Q: What does HSE06 on r²SCAN+rVV10 geometries give for zinc blende AlN with Mg on 6.25% of the cation sites and compensating vacancies on 2.08% of the N sites (stress-free, one quasi-random Al45Mg3N47 cell) (remark: not checked against measurements)?
A: The valence band edge relative to the wurtzite VBM, with levels aligned at the anions is 0.05 eV and the CBM relative to wurtzite CBM (aligned at the anions) is -0.37 eV.

Q: What does HSE06 on r²SCAN+rVV10 geometries give for sphalerite-type ZnO with Sn occupying 2.08% of the cation sublattice and compensating vacancies occupying 2.08% of it (stress-free, one quasi-random Zn46SnO48 cell) (remark: not checked against measurements)?
A: The valence band edge relative to the wurtzite VBM, with levels aligned at the anions is -0.12 eV and the CBM relative to wurtzite CBM (aligned at the anions) is -0.16 eV.

Task: estimate the HSE06 on r²SCAN+rVV10 geometries result for Mg-Si codoped zincblende Al₀.₇₅Sc₀.₂₅N with 2.08% and 2.08% of the cations replaced, respectively (stress-free, one quasi-random Al34Sc12SiMgN48 cell) (remark: not checked against measurements).
Answer: valence band edge relative to the wurtzite VBM, with levels aligned at the anions 0.08 eV and CBM relative to wurtzite CBM (aligned at the anions) -0.87 eV

Task: estimate the HSE06 on r²SCAN+rVV10 geometries result for zinc blende ZnS doped with 41.7% Cd on the cation sites (stress-free, one quasi-random Zn28Cd20S48 cell) (remark: not checked against measurements).
Answer: valence band edge relative to the wurtzite VBM, with levels aligned at the anions -0.02 eV and CBM relative to wurtzite CBM (aligned at the anions) -0.07 eV

Task: estimate the HSE06 on r²SCAN+rVV10 geometries result for sphalerite-type Zn₀.₆₇Mg₀.₃₃O with In occupying 4.17% of the cation sublattice and compensating vacancies occupying 2.08% of it (stress-free, one quasi-random Zn29Mg16In2O48 cell) (remark: not checked against measurements).
Answer: valence band edge relative to the wurtzite VBM, with levels aligned at the anions 0.02 eV and CBM relative to wurtzite CBM (aligned at the anions) -0.17 eV

Q: What does HSE06 on r²SCAN+rVV10 geometries give for zinc blende AlN with Be on 8.33% of the cation sites and Sn on 8.33% of the cation sites (stress-free, one quasi-random Al40Be4Sn4N48 cell) (remark: not checked against measurements)?
A: The valence band edge relative to the wurtzite VBM, with levels aligned at the anions is 0.02 eV and the CBM relative to wurtzite CBM (aligned at the anions) is -0.04 eV.

Task: estimate the HSE06 on r²SCAN+rVV10 geometries result for B1-phase GaN with Be occupying 8.33% and Ti occupying 8.33% of cation sites (stress-free, one quasi-random Ga40Be4Ti4N48 cell) (remark: not checked against measurements).
Answer: valence band edge relative to the wurtzite VBM, with levels aligned at the anions 0.01 eV and CBM relative to wurtzite CBM (aligned at the anions) -0.35 eV

Q: What does HSE06 on r²SCAN+rVV10 geometries give for layered hexagonal (held flat) AlN with Mg on 12.5% of the cation sites and Hf on 12.5% of the cation sites, with the dopants confined to every second basal plane (stress-free, Al36Mg6Hf6N48 cell) (remark: not checked against measurements)?
A: The valence band edge relative to the wurtzite VBM, with levels aligned at the anions is 0.46 eV and the CBM relative to wurtzite CBM (aligned at the anions) is -0.52 eV.

Q: What does HSE06 on r²SCAN+rVV10 geometries give for B1-phase GaN with Ca occupying 8.33% and Nb occupying 4.17% of cation sites (stress-free, one quasi-random Ga42Ca4Nb2N48 cell) (remark: not checked against measurements)?
A: The valence band edge relative to the wurtzite VBM, with levels aligned at the anions is -0.08 eV and the CBM relative to wurtzite CBM (aligned at the anions) is -0.60 eV.

Q: What does HSE06 on r²SCAN+rVV10 geometries give for rock salt GaN with Zn on 8.33% of the cation sites and Sn on 8.33% of the cation sites (stress-free, one quasi-random Ga40Zn4Sn4N48 cell) (remark: not checked against measurements)?
A: The valence band edge relative to the wurtzite VBM, with levels aligned at the anions is -0.07 eV and the CBM relative to wurtzite CBM (aligned at the anions) is -0.50 eV.

Task: estimate the HSE06 on r²SCAN+rVV10 geometries result for sphalerite-type Zn₀.₆₇Mg₀.₃₃O with Zr occupying 4.17% of the cation sublattice and compensating vacancies occupying 4.17% of it (stress-free, one quasi-random Zn28Mg16Zr2O48 cell) (remark: not checked against measurements).
Answer: valence band edge relative to the wurtzite VBM, with levels aligned at the anions 0.27 eV and CBM relative to wurtzite CBM (aligned at the anions) -0.15 eV

Task: estimate the HSE06 on r²SCAN+rVV10 geometries result for AlN with dual cation substitution by Be (4.17%) and Ti (4.17%) in the layered-hexagonal (h-BN-type) phase, layers held planar (stress-free, one quasi-random Al44Be2Ti2N48 cell) (remark: not checked against measurements).
Answer: valence band edge relative to the wurtzite VBM, with levels aligned at the anions 1.16 eV and CBM relative to wurtzite CBM (aligned at the anions) -0.17 eV

Q: What does HSE06 on r²SCAN+rVV10 geometries give for layered hexagonal (held flat) Zn0.67Mg0.33O with Al on 8.33% of the cation sites and compensating vacancies on 4.17% of the cation sites (stress-free, one quasi-random Zn26Mg16Al4O48 cell) (remark: not checked against measurements)?
A: The valence band edge relative to the wurtzite VBM, with levels aligned at the anions is -0.40 eV and the CBM relative to wurtzite CBM (aligned at the anions) is 0.10 eV.

Task: estimate the HSE06 on r²SCAN+rVV10 geometries result for rock salt AlN with P on 8.33% of the anion sites (stress-free, Al48P4N44 cell) (remark: not checked against measurements).
Answer: valence band edge relative to the wurtzite VBM, with levels aligned at the anions 1.56 eV and CBM relative to wurtzite CBM (aligned at the anions) -0.29 eV

Task: estimate the HSE06 on r²SCAN+rVV10 geometries result for layered hexagonal ZnO (layers constrained to be planar) doped with 4.17% Na on the cation sublattice and charge-compensated by 2.08% vacancies on the O sublattice (stress-free, one quasi-random Zn46Na2O47 cell) (remark: not checked against measurements).
Answer: valence band edge relative to the wurtzite VBM, with levels aligned at the anions -0.04 eV and CBM relative to wurtzite CBM (aligned at the anions) -0.02 eV